Computed values

| Crystal | Space group | Case | Method | Result |
|---|---|---|---|---|
| Ba3YHf2O9 | P-3m1 | neutral Hf vacancy, 30-atom cell, from the pure elements | PBEsol | formation energy 17.97 eV |
| Sr3Bi2Se6 | R-3m | Sn-for-Bi substitution (SnBi), on 1 of 6 sublattice sites | r2SCAN+D3(BJ) | total spin magnetic moment of the cell 1 μB; largest atomic spin magnetic moment 0.207 μB |